{"formula": "PbInBr2Cl", "sg": "Cmcm", "xc": "r²SCAN+rVV10", "electron occupation of the 6s subshell per lead atom": 2.0, "centre of gravity of the occupied Pb 6s states with respect to the top of the valence band [eV]": -6.87, "electron occupation of the 6p subshell per lead atom": 1.3, "electron occupation of the 5s subshell per indium atom": 1.9, "centre of gravity of the occupied In 5s states with respect to the top of the valence band [eV]": -2.13, "electron occupation of the 5p subshell per indium atom": 0.8}
{"formula": "CuTaS3", "sg": "P21/m", "xc": "r²SCAN+rVV10", "electron occupation of the 3d subshell per copper atom": 9.6, "centre of gravity of the occupied Cu 3d states with respect to the top of the valence band [eV]": -2.47, "electron occupation of the 5d subshell per tantalum atom": 3.7, "electron occupation of the 3p subshell per sulfur atom": 4.6, "centre of gravity of the occupied S 3p states with respect to the top of the valence band [eV]": -3.35}
{"formula": "Nd5CuBi3", "sg": "P63/mcm", "xc": "r²SCAN+rVV10", "electron occupation of the 6p subshell per bismuth atom": 3.6, "band center ε_6p − E_F of occupied Bi states [eV]": -2.58}
{"formula": "La2CF", "sg": "R-3m", "xc": "r2SCAN", "electron occupation of the 5d subshell per lanthanum atom": 1.9, "band center ε_5d − E_F of occupied La states [eV]": -2.35, "electron occupation of the 4f subshell per lanthanum atom": 0.2, "band center ε_4f − E_F of occupied La states [eV]": -2.26, "electron occupation of the 2p subshell per carbon atom": 3.1, "band center ε_2p − E_F of occupied C states [eV]": -1.70}
{"formula": "Eu3Pd4P4", "sg": "Pmmm", "xc": "r2SCAN", "electron occupation of the 5d subshell per europium atom": 1.7, "electron occupation of the 4f subshell per europium atom": 6.8, "band center ε_4f − E_F of occupied Eu states [eV]": -0.28, "electron occupation of the 4d subshell per palladium atom": 9.2, "band center ε_4d − E_F of occupied Pd states [eV]": -3.44, "electron occupation of the 3p subshell per phosphorus atom": 3.6}
{"formula": "AuGeS", "sg": "Amm2", "xc": "r2SCAN", "electron occupation of the 5d subshell per gold atom": 9.6, "band center ε_5d − E_F of occupied Au states [eV]": -4.73, "electron occupation of the 4s subshell per germanium atom": 1.6, "band center ε_4s − E_F of occupied Ge states [eV]": -8.80, "electron occupation of the 4p subshell per germanium atom": 2.4, "electron occupation of the 3p subshell per sulfur atom": 4.5}
{"formula": "Sc2CoIn", "sg": "P4/mmm", "xc": "r2SCAN", "electron occupation of the 5p subshell per indium atom": 2.6, "band center ε_5p − E_F of occupied In states [eV]": -2.55}
{"formula": "LaMg2Ag", "sg": "Cmcm", "xc": "r2SCAN", "electron occupation of the 5d subshell per lanthanum atom": 2.8, "band center ε_5d − E_F of occupied La states [eV]": -1.53, "electron occupation of the 4f subshell per lanthanum atom": 0.1, "band center ε_4f − E_F of occupied La states [eV]": -1.19, "electron occupation of the 4d subshell per silver atom": 9.8, "band center ε_4d − E_F of occupied Ag states [eV]": -5.45}
{"formula": "La4Rh2Ag5", "sg": "P2/m", "xc": "r2SCAN", "electron occupation of the 5d subshell per lanthanum atom": 2.2, "band center ε_5d − E_F of occupied La states [eV]": -2.20, "electron occupation of the 4f subshell per lanthanum atom": 0.2, "band center ε_4f − E_F of occupied La states [eV]": -2.15, "electron occupation of the 4d subshell per rhodium atom": 8.4, "band center ε_4d − E_F of occupied Rh states [eV]": -2.43}
{"formula": "YAg2Sn2", "sg": "P4/nmm", "xc": "r2SCAN", "electron occupation of the 5p subshell per tin atom": 3.1, "band center ε_5p − E_F of occupied Sn states [eV]": -2.97}
{"formula": "potassium tetrafluorocobaltate(II) (K2CoF4)", "sg": "C2/m", "xc": "r²SCAN+U", "electron occupation of the 3p subshell per potassium atom": 6.0, "centre of gravity of the occupied K 3p states with respect to the top of the valence band [eV]": -12.00, "electron occupation of the 3d subshell per cobalt atom": 7.1, "centre of gravity of the occupied Co 3d states with respect to the top of the valence band [eV]": -2.15, "electron occupation of the 2p subshell per fluorine atom": 5.8, "centre of gravity of the occupied F 2p states with respect to the top of the valence band [eV]": -3.54}
{"formula": "LaCoRhSn2", "sg": "P4/nmm", "xc": "r2SCAN", "electron occupation of the 5d subshell per lanthanum atom": 2.1, "band center ε_5d − E_F of occupied La states [eV]": -2.40, "electron occupation of the 4f subshell per lanthanum atom": 0.2, "band center ε_4f − E_F of occupied La states [eV]": -1.53, "electron occupation of the 3d subshell per cobalt atom": 7.9, "band center ε_3d − E_F of occupied Co states [eV]": -1.67}
{"formula": "Ta2NbC2", "sg": "C2/c", "xc": "r2SCAN", "electron occupation of the 5d subshell per tantalum atom": 3.8, "band center ε_5d − E_F of occupied Ta states [eV]": -3.39, "electron occupation of the 4d subshell per niobium atom": 4.1, "band center ε_4d − E_F of occupied Nb states [eV]": -3.31, "electron occupation of the 2p subshell per carbon atom": 3.3, "band center ε_2p − E_F of occupied C states [eV]": -4.65}
{"formula": "K2LiNpSe4", "sg": "P2/m", "xc": "r²SCAN+rVV10", "electron occupation of the 3p subshell per potassium atom": 6.0, "centre of gravity of the occupied K 3p states with respect to the top of the valence band [eV]": -13.38, "electron occupation of the 6d subshell per neptunium atom": 2.5, "electron occupation of the 5f subshell per neptunium atom": 3.9, "centre of gravity of the occupied Np 5f states with respect to the top of the valence band [eV]": -1.03, "electron occupation of the 4p subshell per selenium atom": 4.7}
{"formula": "Hf5PdZn4", "sg": "P4/mmm", "xc": "r2SCAN", "electron occupation of the 5d subshell per hafnium atom": 3.4, "band center ε_5d − E_F of occupied Hf states [eV]": -2.20, "electron occupation of the 4d subshell per palladium atom": 9.2, "band center ε_4d − E_F of occupied Pd states [eV]": -4.08, "electron occupation of the 3d subshell per zinc atom": 9.9, "band center ε_3d − E_F of occupied Zn states [eV]": -7.54}
{"formula": "Ba5As2OS", "sg": "Cmc21", "xc": "r²SCAN+rVV10", "electron occupation of the 2p subshell per oxygen atom": 5.3, "centre of gravity of the occupied O 2p states with respect to the top of the valence band [eV]": -3.03, "electron occupation of the 3p subshell per sulfur atom": 5.3, "centre of gravity of the occupied S 3p states with respect to the top of the valence band [eV]": -2.86}